DFT results

formula  symmetry  functional  remark  energy of mixing from Na2GeTeO6 and Li2GeTeO6 in the R3 structure [meV/atom]
NaLiGeTeO6  #146  PBEsol+D3(BJ)  doubtful: it includes the strain energy of another functional's geometry  18.71